The band of the antisymmetric deformation of CH3 bonded to Al (4 modes per cell) at the reacting site after the step O-SiMe3* + AlMe3 → O-AlMe2* + SiMe4 (earlier: SiMe3(NMe2) binds at O-H and loses NMe2 as HNMe2) on α-cristobalite SiO2(101) with 4.9 single silanols per nm² (1.6 nm² cell) was studied in rev-vdW-DF2 (remark: such values missed their lab check in r2SCAN+rVV10; the product may have lower forms), where its intensity-weighted band centre (harmonic) equals 1421 1/cm.